Calculated properties

1. vanadium manganese cobalt antimonide (V2MnCoSb2) (R3m): r2SCAN volume 16.1 Å^3/atom